Simulation summary

X2-Y2SiO5 (space group C2/c), Fe on Si's site / the study of a defect (r2SCAN, against HSE06's band edges) / defect formation enthalpy at mid-gap E$_F$ under the growth conditions most favourable to the defect 0.50 eV
B8 magnesium telluride, Na at the Mg position (Na$_{\mathrm{Mg}}$) / the study of a defect (r2SCAN+rVV10, against HSE06's band edges) / defect formation enthalpy at mid-gap E$_F$ under the growth conditions most favourable to the defect 0.09 eV
mercury cadmium oxide HgCd$_2$O$_3$ (space group #166), Na at the Hg position (Na$_{\mathrm{Hg}}$) / the study of a defect (r2SCAN, against HSE06's band edges) / defect formation enthalpy at mid-gap E$_F$ under the growth conditions most favourable to the defect 2.33 eV / mid-gap defect formation energy minimised over sites and allowed chemical potentials 2.33 eV
ordered Mg$_{0.25}$Cd$_{0.5}$Zn$_{0.25}$Se (space group #82), Cu at the Cd position (Cu$_{\mathrm{Cd}}$) / the study of a defect (r2SCAN+rVV10, against HSE06's band edges, with one trapped carrier's self-interaction removed) / defect formation enthalpy at mid-gap E$_F$ under the growth conditions most favourable to the defect 0.38 eV / mid-gap defect formation energy minimised over sites and allowed chemical potentials 0.38 eV
ordered Cs$_{0.5}$Li$_{0.5}$Cl (space group #129), missing Li atom (v$_{\mathrm{Li}}$) / the study of a defect (r2SCAN, against HSE06's band edges, with one trapped carrier's self-interaction removed) / defect formation enthalpy at mid-gap E$_F$ under the growth conditions most favourable to the defect -0.42 eV
Zn2HfO4 (space group C2/m), interstitial N / the study of a defect (r2SCAN, against HSE06's band edges) / defect formation enthalpy at mid-gap E$_F$ under the growth conditions most favourable to the defect 4.81 eV / interstitial formation energy at mid-gap (elemental reference) 3.78 eV
barium bismuth oxide BaBi$_2$O$_6$ (space group #162), Ag interstitial defect (Ag$_{\mathrm{i}}$) / the study of a defect (r2SCAN, against HSE06's band edges) / defect formation enthalpy at mid-gap E$_F$ under the growth conditions most favourable to the defect -0.41 eV / interstitial formation energy at mid-gap (elemental reference) -0.61 eV
orthorhombic zinc tin nitride (space group #33), Ga at the Sn position (Ga$_{\mathrm{Sn}}$) / the study of a defect (r2SCAN, against HSE06's band edges) / defect formation enthalpy at mid-gap E$_F$ under the growth conditions most favourable to the defect 1.36 eV / mid-gap defect formation energy minimised over sites and allowed chemical potentials 1.36 eV
2H-silicon carbide, Cu interstitial defect (Cu$_{\mathrm{i}}$) / the study of a defect (r2SCAN, against HSE06's band edges, with one trapped carrier's self-interaction removed) / defect formation enthalpy at mid-gap E$_F$ under the growth conditions most favourable to the defect 5.22 eV / interstitial incorporation energy of copper from its elemental phase, with the Fermi level at the centre of the band gap 5.22 eV
ordered Hf$_{0.75}$Zr$_{0.25}$O$_2$ (space group #2), Zn interstitial defect (Zn$_{\mathrm{i}}$) / the study of a defect (r2SCAN, against HSE06's band edges) / defect formation enthalpy at mid-gap E$_F$ under the growth conditions most favourable to the defect 1.99 eV / interstitial formation energy at mid-gap (elemental reference) 1.99 eV
yttrium scandate (space group #73), Cl interstitial defect (Cl$_{\mathrm{i}}$) / the study of a defect (r2SCAN, against HSE06's band edges, with one trapped carrier's self-interaction removed) / defect formation enthalpy at mid-gap E$_F$ under the growth conditions most favourable to the defect 2.76 eV / interstitial formation energy at mid-gap (elemental reference) 1.56 eV
calcium bismuth oxide Ca$_2$Bi$_{10}$O$_{17}$ (space group #1), Al interstitial defect (Al$_{\mathrm{i}}$) / the study of a defect (r2SCAN+rVV10, against HSE06's band edges) / defect formation enthalpy at mid-gap E$_F$ under the growth conditions most favourable to the defect 0.90 eV / interstitial formation energy at mid-gap (elemental reference) -4.23 eV
strontium niobium oxide SrNb$_8$O$_{14}$ (space group #55), Si interstitial defect (Si$_{\mathrm{i}}$) / the study of a defect (r2SCAN, against HSE06's band edges) / defect formation enthalpy at mid-gap E$_F$ under the growth conditions most favourable to the defect 1.09 eV / interstitial formation energy at mid-gap (elemental reference) 0.03 eV
lanthanum bismuth oxide La$_3$BiO$_6$ (space group #148), P interstitial defect (P$_{\mathrm{i}}$) / the study of a defect (r2SCAN, against HSE06's band edges) / defect formation enthalpy at mid-gap E$_F$ under the growth conditions most favourable to the defect 6.49 eV / interstitial formation energy at mid-gap (elemental reference) 1.42 eV
silver mercury aluminum selenide AgHg$_2$AlSe$_4$ (space group #121), Na interstitial defect (Na$_{\mathrm{i}}$) / the study of a defect (r2SCAN+rVV10, against HSE06's band edges) / defect formation enthalpy at mid-gap E$_F$ under the growth conditions most favourable to the defect 0.45 eV / interstitial formation energy at mid-gap (elemental reference) -1.55 eV
luzonite-type In$_{0.75}$Ga$_{0.25}$As (space group #215), Hg at the In position (Hg$_{\mathrm{In}}$) / the study of a defect (r2SCAN+rVV10, against HSE06's band edges) / defect formation enthalpy at mid-gap E$_F$ under the growth conditions most favourable to the defect 0.77 eV